DFT results

Formula, Space group, System, Theory, Remark, E_form [eV]
InLaO, P4/nmm, "neutral interstitial H atom, 24-atom cell, from the pure elements", optPBE-vdW, doubtful: it includes the strain energy of another functional's geometry, -0.06
InCu2Pt9, P4/mmm, "neutral Cu-on-Pt antisite defect (site 2 of 4), 24-atom cell, from the pure elements", vdW-DF3-opt1, doubtful: it includes the strain energy of another functional's geometry, 0.09
SnAl2Ag9, P4/mmm, "neutral Ag vacancy defect (site 3 of 4), 24-atom cell, from the pure elements", DFT-PBEsol, -, 0.95
NbTiY2Ge2, P-4m2, "neutral Nb-on-Y antisite defect, 24-atom cell, from the pure elements", DFT (LDA), doubtful: it includes the strain energy of another functional's geometry, 1.66
KPO2F2, Pnma, "neutral native O interstitial, 24-atom cell, from the pure elements", DFT (LDA), doubtful: it includes the strain energy of another functional's geometry, 1.34
PtTi10Sb5, I422, "neutral Ti vacancy defect (6-fold site), 32-atom cell, from the pure elements", PET-MAD-S 1.6 (machine-learned potential), -, 1.75
Zn3Pd, I4/mmm, "neutral Zn-on-Pd antisite defect, 36-atom cell, Zn-rich", DFT-PBEsol, -, 0.03
Ge2Si13C, Cm, "neutral Si vacancy defect (site 10 of 13), 32-atom cell, from the pure elements", AM05, doubtful: it includes the strain energy of another functional's geometry, 2.45
HfNi2B2, I4/mmm, "neutral Ni vacancy, 25-atom cell, from the pure elements", DFT-r2SCAN, -, 2.48
V2PdS2Se4, C2/m, "neutral Se vacancy defect (3-fold site), 27-atom cell, from the pure elements", PET-OMat-S (machine-learned potential), doubtful: it includes the strain energy of another functional's geometry, 1.27
Mg2Zn4S3Se3, Cm, "neutral S-on-Se antisite (next to 4 Zn), 48-atom cell, from the pure elements", PET-OMAD-S (machine-learned potential), -, -0.24
W3NbSSe7, Pm, "neutral Se vacancy defect (site 2 of 7), 24-atom cell, from the pure elements", PET-OMAD-S (machine-learned potential), doubtful: it includes the strain energy of another functional's geometry, 3.41
Ag3AuY4, P4/mmm, "neutral Y-on-Au antisite defect, 32-atom cell, from the pure elements", mBEEF, doubtful: it includes the strain energy of another functional's geometry, 3.72
Al3Ti, R-3m, "neutral Al vacancy defect (next to 9 Al and 3 Ti), 36-atom cell, Ti-rich", DFT-PBEsol, -, 1.73
Al6NAsSb4, C2, "neutral Sb vacancy defect (site 1 of 4), 36-atom cell, from the pure elements", DFT-HSE06, doubtful: it includes the strain energy of another functional's geometry, 2.44
CaHfAg2Sb4, P4mm, "neutral Sb vacancy (next to 2 Ca, 2 Hf and 6 Sb), 32-atom cell, from the pure elements", DFT-PBEsol, -, 0.54
AgLaOSe, P4/nmm, "neutral Ag vacancy defect, 32-atom cell, from the pure elements", DFT-HSE06, doubtful: it includes the strain energy of another functional's geometry, 1.09
AlGa2BAs4, P-42m, "neutral As vacancy defect, 64-atom cell, from the pure elements", PET-OMat-S (machine-learned potential), -, 2.32
GaInP2, R-3m, "neutral P vacancy defect (next to 1 P), 32-atom cell, from the pure elements", BEEF-vdW, -, 1.04
PdMg2O4, Imma, "neutral O vacancy defect (next to 3 Mg and 1 Pd), 56-atom cell, from the pure elements", MACE-MPA-0 (machine-learned potential), -, 2.62
Al2Ga4PAs5, P1, "neutral Al vacancy defect (site 1 of 2), 24-atom cell, from the pure elements", r2SCAN+rVV10, doubtful: it includes the strain energy of another functional's geometry, 4.21
Ba2SrB2O6, C2/m, "neutral Cu interstitial, 33-atom cell, from the pure elements", DFT-r2SCAN, -, 4.64
CdMgSSe, Cm, "neutral native Cd interstitial, 36-atom cell, from the pure elements", DFT-r2SCAN, -, 2.81
Sn3Ag2Ba, P6/mmm, "neutral Ba vacancy defect, 36-atom cell, from the pure elements", MACE-MPA-0 (machine-learned potential), -, 2.62
Sn2Ru3Nb2, R3m, "neutral Sn vacancy defect (13-fold site), 28-atom cell, from the pure elements", MACE-MPA-0 (machine-learned potential), -, 2.59
Ga2InAsSb2, Pm, "neutral Ga vacancy defect (site 1 of 4), 24-atom cell, from the pure elements", PET-OMat-S (machine-learned potential), -, 1.80
AgPd4Ca2Sb3, P-4m2, "neutral Pd-on-Sb antisite defect (4-fold site), 30-atom cell, from the pure elements", PET-MAD-S 1.6 (machine-learned potential), -, 1.39
Sr2Pd5P2, P4/mmm, "neutral Pd vacancy (12-fold site), 36-atom cell, from the pure elements", DFT-HSE06, doubtful: it includes the strain energy of another functional's geometry, 1.17
VHf4S9Te, P3m1, "neutral Hf vacancy defect (site 3 of 4), 45-atom cell, from the pure elements", rVV10, -, 7.15
AuCu2Sn3, R-3c, "neutral Sn vacancy, 24-atom cell, from the pure elements", SG4, doubtful: it includes the strain energy of another functional's geometry, 1.99
Pd6Y2P3, P31m, "neutral native P interstitial, 33-atom cell, from the pure elements", DFT (LDA), doubtful: it includes the strain energy of another functional's geometry, -0.67
Sn6Sb2TeSe3, P-1, "neutral native Sb interstitial, 36-atom cell, from the pure elements", DFT-PBEsol, doubtful, 1.14